DFT results

We ran DFT-HSE06 on substitutional nitrogen on the oxygen site (N_O) in tetragonal rutile tin dioxide (spin magnetic moments of 1 and 2 μB in charge states +4 and +3, respectively, metastable in charge state +3) (remark: it has rearranged away from the named sites; the same atoms are lower as another defect; one charge is never the lowest (negative U); from an extrapolated curve; such barriers missed their lab check, and real ones can be far lower) and found that its classical capture barrier from the configuration-coordinate curves (electron capture at charge +4) is 0.00 eV, its Marcus capture barrier (electron capture at charge +4) is 0.01 eV and its Marcus capture barrier (hole capture at charge +3) is 0.78 eV. When the band of the rock of CH3 bonded to Si (mixed with the antisymmetric Si-C stretch of CH3 bonded to Si; the 3rd highest in wavenumber of 3 such; 2 modes per cell) at the reacting site after the step SiMe3(NMe2) → SiMe3* + NMe2* on bare α-quartz SiO₂(0001), closed by siloxane bridges (computational cell 1.4 nm² in area) is calculated with r2SCAN+rVV10 (remark: not checked against measurements; the product may have lower forms), the infrared intensity (per cell, field normal to the surface) is 0.0 km/mol. When interstitial Ar in Al2SbAs (P-4m2) (an ordered alloy) is calculated with r2SCAN+rVV10, the Bader charge of the Ar atom (defect charge +2) is -0.09 e and the Bader charge of the Ar atom (defect charge 0) is -0.22 e. We ran HSE06-D3(BJ)//r2SCAN+rVV10 on the reaction Si-H* + GaEt3 → Si-Et* + GaHEt2 (ligand's swap with surface hydrogen) on Si(100)-2×1 fully terminated by H–Si–Si–H dimers (simulation box cross-sectional area: 1.18 nm2) (remark: its k-points omit Γ, so the gap may be too wide) and found that its theoretical gap of the thin slab with its surface states (before the step) is 2.12 eV, its highest occupied level of the slab (before the step, relative to vacuum) is -5.50 eV, its lowest unoccupied level of the slab (before the step, relative to vacuum) is -3.38 eV, its theoretical gap of the thin slab with its surface states (at the transition state) is 2.08 eV, its theoretical gap of the thin slab with its surface states (after the step, with any gaseous product gone) is 2.11 eV and its highest occupied level of the slab (after the step, with any gaseous product gone, relative to vacuum) is -5.30 eV. When the gas-phase dissociation Ru(vtms)(CO)3⁺ → Ru(vtms)(CO)2⁺ + CO (vtms: vinyltrimethylsilane) is calculated with ωB97M-V//ωB97X-D3(BJ) (remark: not checked against measurements; far from the other functionals), the dissociation energy at 0 K is 1.04 eV. When one chlorine atom introduced into the amorphous Ta₅₀Si₂₀N₃₀ structure (in one cell, at the most stable site, with nearby atoms Ta 2.54, Ta 2.60, N 2.72, Ta 2.77, Ta 2.87, N 2.88, Ta 2.88, N 2.92 Å away) is calculated with DFT-r2SCAN (remark: a most stable site has a host atom moved to another place, and a lower one may have been missed; a learned potential made the glass), the Bader charge of Cl is -0.76 e, the rough partial volume of Cl is 10.2 Å³ and the largest displacement of a host atom (one of Si) is 3.04 Å. When substitutional technetium on the aluminum site (Tc_Al) in aluminum nitride (spin state with total moment 1 μB for defect charge +1 and 0 μB for defect charge 0) is calculated with DFT-r2SCAN (remark: from an extrapolated curve; such barriers missed their lab check, and real ones can be far lower), the classical capture barrier from the configuration-coordinate curves (hole capture at charge 0) is 1.18 eV. When bond scission in SiH₃CH₃* yielding SiH₂CH₃* + H* on Si-terminated Mo₃Si(110) after adsorption of an additional 17.7 Si atoms nm⁻² (slab area 1.35 × 10⁻¹⁴ cm² per cell) is calculated with harmonic transition-state theory on RPBE//rev-vdW-DF2 (remark: the surface itself rearranges; the layer rearranges into a lower form than its reference; the search may have missed a lower arrangement of the layer), the log10 of the backward rate constant in s⁻¹ (300 °C, per site at unit coverages) is 0.7. When the band of the bend of OH bonded to Ga and W (the 3rd highest in wavenumber of 3 such; one mode per cell) at the reacting site after the step O-WF5* + H2O → O-WF4(OH)* + HF (earlier: WF6 binds at O-H and loses F as HF) on amorphous InGaZnO₄ surface with 6.9 OH groups per nm² (computational cell 1.2 nm² in area) is calculated with DFT-PBEsol (remark: such values missed their lab check in r2SCAN+rVV10; one small patch, and a learned potential made the glass; the product may have lower forms), the harmonic wavenumber is 501 cm-1. We ran DFT-r2SCAN on an oxygen divacancy (Vac_O–Vac_O) in rhombohedral LAO (R-3c, rhombohedral) (q = +2) (remark: the vacancy's electrons may be shared out unevenly) and found that its Bader charge of Al (one atom 1.4 Å from the defect's centre) is 1.48 e, its Bader charge of O (mean over 2 atoms 2.3 Å from the defect's centre) is -1.59 e, its Bader charge of La (one atom 2.3 Å from the defect's centre) is 2.04 e, its Bader charge of O (mean over 2 atoms 3.0 Å from the defect's centre) is -1.58 e, its Bader charge of Al (one atom 3.0 Å from the defect's centre) is 2.45 e and its Bader charge of O (one atom 3.1 Å from the defect's centre) is -1.58 e. When C/Rh(110) (single adatom) is calculated with RPBE (remark: the same calculation in r2SCAN+rVV10 missed its lab check on barriers), the hopping diffusion barrier in the easiest direction is 0.855 eV and the hopping diffusion barrier in the second easiest direction is 0.855 eV. We ran r2SCAN on r2SCAN+rVV10 geometries on intact adsorbed AsH3 on bare (0001) β-Si₃N₄ (adsorbed at an areal density of 0.67/nm²) (remark: the surface is metastable, as it has a lower form; at best metastable, as a reacted form is lower) and found that its shift of the vacuum level by the adsorbate (relative to the adsorbate-free surface) is -0.66 eV. We ran RPBE on r2SCAN geometries on substitutional antimony on the tungsten site (Sb_W) in ditungsten carbide (P-31m, trigonal) (remark: not checked against measurements) and found that its solution energy (against bulk Sb and bulk W) is 4.37 eV. When Ag on Mg's site in MgO (Fm-3m) (charge +2, spin 1/2, about D4h symmetry, nucleus: O with 5 Mg at 2.11 to 2.13 Å and 1 Ag at 2.17 Å, 2.17 Å from the atom with the most spin, mean of 2 alike) is calculated with r2SCAN on HSE06 geometries, the quadrupole coupling eQVzz/h of ¹⁷O is -5.00 MHz and the net spin on the atom (in its Voronoi cell) is 0.235 electrons. When a Zn atom (bonded to 4 O; to 5 O without the defect; 2.37 Å from the defect) at an O vacancy (charge +2; the missing O was bonded to 1 Ga and 3 Zn; nearest metals Zn at 2.3 Å, Zn at 2.4 Å, Zn at 2.5 Å, Ga at 3.1 Å and Zn at 3.4 Å) in amorphous Ga-Zn oxide (Ga:Zn = 1:5) is calculated with DFT-r2SCAN (remark: such values missed their lab check; a learned potential made the glass; includes a lasting rearrangement of the glass), the quadrupole coupling C_Q of ⁶⁷Zn is 19.7 MHz and the field-gradient asymmetry η is 0.40. When a Zn atom (bonded to 4 O; to 5 O without the defect; 3.95 Å from the defect) at an O vacancy (charge +2; the missing O was bonded to 4 Zn; nearest metals Zn at 1.9 Å, Zn at 2.1 Å, Zn at 2.4 Å, Zn at 2.9 Å and Zn at 2.9 Å) in amorphous In-Zn oxide (In:Zn = 1:3) is calculated with DFT-r2SCAN (remark: not checked against measurements; a learned potential made the glass; without the cell's charged background, about 0.2 eV higher per unit of positive charge; with the core hole its sign may differ), the initial-state Zn 1s binding-energy shift (relative to its element's mean in the defect-free film) is 0.02 eV and the initial-state Zn 1s binding-energy shift (relative to the same atom without the defect) is 0.09 eV.